## hydroxylated monoclinic HfO2(-111), with 2.3 terminal OH and 2.3 bridging OH per nm², C atom (bonded to H, O and 2 C) of intact adsorbed iPrOH, coverage 0.76 per nm²
r²SCAN ΔSCF on r²SCAN+rVV10 geometries results
remark: not checked against measurements
core-level C 1s binding-energy shift (relative to C bonded to H, O and 2 C in gaseous iPrOH): -0.58 eV
initial-state part of the C 1s shift (relative to C bonded to H, O and 2 C in gaseous iPrOH): 0.70 eV
final-state (screening) part of the C 1s shift (relative to C bonded to H, O and 2 C in gaseous iPrOH): -1.28 eV

## α-Al2O3 (0001) (hydroxylated, bridging OH: 15.3 nm⁻²), C atom (in CH3O3S, which has no bond to the surface; bonded to 3 H and S) of reacted MeSO3H (split into CH3O3S (with no bond to the surface) and H (on O)), coverage 0.73 × 10¹⁴ cm⁻²
PBEsol ΔSCF on r²SCAN+rVV10 geometries results
remark: not checked against measurements; other products may be lower
C 1s core-level shift relative to C bonded to 3 H and S in gas-phase MeSO3H: -2.06 eV

## (101)-oriented α-cristobalite SiO2 with a single-silanol surface concentration of 4.9 × 10¹⁴ cm⁻², C atom (in C4H10Al; bonded to 3 H and C; 2.7 Å above the adsorbate-free surface's top heavy atom) of the adsorbed product of the step O-H* + AlEt3 → O-AlEt2* + C2H6, coverage 0.61 × 10¹⁴ cm⁻²
PBEsol ΔSCF on r²SCAN+rVV10 geometries results
remark: not checked against measurements; the product may have lower forms
ΔBE(C 1s) vs. C bonded to 3 H and C in AlEt3(g): -0.44 eV

## bare Mo(110), C atom (bonded to 3 H and N; one of 4 alike) of intact adsorbed SiMe2(NMe2)2, coverage 0.89 per nm²
r²SCAN ΔSCF on r²SCAN+rVV10 geometries results
remark: not checked against measurements; at best metastable, as a reacted form is lower
C 1s core-level shift relative to C bonded to 3 H and N in gas-phase SiMe2(NMe2)2 after adding the work function of the adsorbate-free surface: -0.36 eV
initial-state part of the C 1s shift (relative to C bonded to 3 H and N in gaseous SiMe2(NMe2)2, after adding the adsorbate-free surface's work function): 2.11 eV
final-state (screening) part of the C 1s shift (relative to C bonded to 3 H and N in gaseous SiMe2(NMe2)2, after adding the adsorbate-free surface's work function): -2.47 eV

## (0001) face of ruthenium with 25% of its hcp hollows filled by oxygen in a 2×2 superstructure, C atom (bonded to 3 H and C) of intact adsorbed EtOH, coverage 0.99 × 10¹⁴ cm⁻²
RPBE ΔSCF on r²SCAN+rVV10 geometries results
remark: not checked against measurements; the hole is probably overscreened in this small cell
core-level C 1s binding-energy shift (relative to C bonded to 3 H and C in gaseous EtOH, after adding the adsorbate-free surface's work function): -0.54 eV

## clean β-Si3N4(0001) surface, C atom (in C3H8Si; bonded to 3 H and Si; one of 2 alike) of reacted SiMe3Cl (split into C3H8Si (on N and Si), H (on N) and Cl (on Si)), coverage 0.67 × 10¹⁴ cm⁻²
PBEsol ΔSCF on r²SCAN+rVV10 geometries results
remark: not checked against measurements; the surface is metastable, as it has a lower form; other products may be lower
C 1s CLS (ref.: C bonded to 3 H and 1 Si in gas-phase TMSCl): -0.71 eV

## bare Rh(111) slab, C atom (bonded to O and Co, and to 3 Rh of the surface; one of 2 alike) of intact adsorbed dicobalt hexacarbonyl tert-butylacetylene, coverage 1.01 × 10¹⁴ cm⁻²
RPBE ΔSCF on r²SCAN+rVV10 geometries results
remark: not checked against measurements; at best metastable, as a reacted form is lower
core-level C 1s binding-energy shift (relative to C bonded to O and Co in gaseous CCTBA, after adding the adsorbate-free surface's work function): -2.45 eV

## bare Si(100) slab with p(2×2) dimer buckling, C atom (in C4F6, which has no bond to the surface; bonded to 2 F and 2 C; one of 2 alike) of reacted octafluorocyclobutane (split into C4F6 (with no bond to the surface) and 2 × F (on Si)), coverage 0.85 × 10¹⁴ cm⁻²
r²SCAN ΔSCF on r²SCAN+rVV10 geometries results
remark: not checked against measurements; other products may be lower
core-level C 1s binding-energy shift (relative to C bonded to 2 F and 2 C in gaseous C4F8): -1.20 eV
initial-state part of the C 1s shift (relative to C bonded to 2 F and 2 C in gaseous C4F8): -0.04 eV
final-state (screening) part of the C 1s shift (relative to C bonded to 2 F and 2 C in gaseous C4F8): -1.16 eV

## bare Ir(111) slab, C atom (bonded to 3 H and Ga; C-Ga 1.95 Å; one of 2 alike) of intact adsorbed GaMe3, coverage 0.98 × 10¹⁴ cm⁻²
RPBE ΔSCF on r²SCAN+rVV10 geometries results
remark: not checked against measurements; at best metastable, as a reacted form is lower
C 1s core-electron binding energy shift (ΔCEBE) from C attached to 3 H and one Ga in gaseous Me3Ga, with the substrate's pre-adsorption work function φ added: -0.64 eV

## pristine RuAl (110) facet, C atom (bonded to 3 H and Ga, and to Ru of the surface; one of 2 alike) of intact adsorbed GaMe3, coverage 1.00 × 10¹⁴ cm⁻²
RPBE ΔSCF on r²SCAN+rVV10 geometries results
remark: not checked against measurements; at best metastable, as a reacted form is lower
C 1s core-electron binding energy shift (ΔCEBE) from C attached to 3 H and one Ga in gaseous Me3Ga, with the substrate's pre-adsorption work function φ added: -1.59 eV

## clean NiSi(010) (Pnma setting, b the shortest axis), C atom (bonded to O and Mo, and to Si and Ni of the surface) of intact adsorbed Mo(CO)6, coverage 0.89 × 10¹⁴ cm⁻²
r²SCAN ΔSCF on r²SCAN+rVV10 geometries results
remark: not checked against measurements; the thin slab distorts; the surface is metastable, as it has a lower form; at best metastable, as a reacted form is lower; a bond of the surface opens
chemical shift ΔEb of the C 1s photoelectron line after adding the work function of the surface without adsorbates, taking C attached to O and Mo in gas-phase Mo hexacarbonyl as zero: -4.64 eV
initial-state part of the C 1s shift (relative to C bonded to O and Mo in gaseous hexacarbonylmolybdenum, after adding the adsorbate-free surface's work function): -0.98 eV
final-state (screening) part of the C 1s shift (relative to C bonded to O and Mo in gaseous hexacarbonylmolybdenum, after adding the adsorbate-free surface's work function): -3.66 eV

## pristine TiN (100) facet, C atom (in C2H6N; bonded to 3 H and N; one of 2 alike) of the adsorbed product of the step SiMe3(NMe2) → SiMe3* + NMe2*, coverage 0.86 × 10¹⁴ cm⁻²
RPBE ΔSCF on r²SCAN+rVV10 geometries results
remark: not checked against measurements; the product may have lower forms; the hole is probably overscreened in this small cell
C 1s core-level shift vs. C bound to 3 H and N in gas-phase DMATMS after adding the work function of the adsorbate-free surface: -2.30 eV

## bare W(110) slab, C atom (in C6H5S; bonded to H and 2 C, and to 2 W of the surface) of reacted PhSH (split into C6H5S (on W) and H (on W)), coverage 0.88 × 10¹⁴ cm⁻²
PBEsol ΔSCF on r²SCAN+rVV10 geometries results
remark: not checked against measurements; other products may be lower
core-level C 1s binding-energy shift (relative to C bonded to H and 2 C in gaseous PhSH, 1.39 and 1.39 Å from its heavy neighbours, after adding the adsorbate-free surface's work function): -0.49 eV

## 4H-SiC (P6_3mc), P-on-Si substitution neighboring interstitial N, 4H polytype, charge 0, on the Si site with 4 C at 1.89 to 1.90 Å, atom: C with 1 N at 1.42 Å and 3 Si at 1.84 to 1.85 Å, 1.4 Å from the defect
PBEsol ΔSCF on r²SCAN geometries results
remark: such values missed their lab check
C 1s XPS chemical shift vs. the equivalent site in the defect-free crystal: 0.37 eV
C 1s BE shift referenced to the mean over C sites in the pristine host: 0.39 eV

## bare, unpassivated amorphous InGaZnO4, C atom (bonded to O and Co; C-O 1.16 Å, C-Co 1.72 Å) of intact adsorbed dicobalt hexacarbonyl tert-butylacetylene, coverage 0.86 × 10¹⁴ cm⁻²
PBEsol ΔSCF on r²SCAN+rVV10 geometries results
remark: not checked against measurements; one small patch, and a learned potential made the glass; less sure, as electrons probably drifted into a level that the hole pulls down
core-level C 1s binding-energy shift (relative to C bonded to O and Co in gaseous CCTBA): -0.19 eV

## pristine CoSi2(111) terminated by a complete Si–Co–Si triple layer, C atom (bonded to O and 2 C, and to Co of the surface) of intact adsorbed hexafluoroacetylacetone (enol), coverage 0.91 × 10¹⁴ cm⁻²
RPBE ΔSCF on r²SCAN+rVV10 geometries results
remark: not checked against measurements
core-level C 1s binding-energy shift (relative to C bonded to O and 2 C in gaseous Hhfac, 1.23, 1.43 and 1.54 Å from its heavy neighbours, after adding the adsorbate-free surface's work function): -3.31 eV

## bare C54-TiSi2(001), C atom (bonded to H, O and 2 C) of intact adsorbed AlMe2(OiPr), coverage 0.64 per nm²
PBEsol ΔSCF on r²SCAN+rVV10 geometries results
remark: not checked against measurements; the thin slab distorts; the surface is metastable, as it has a lower form; a bond of the surface opens
core-level C 1s binding-energy shift (relative to C bonded to H, O and 2 C in gaseous AlMe2(OiPr), after adding the adsorbate-free surface's work function): -1.19 eV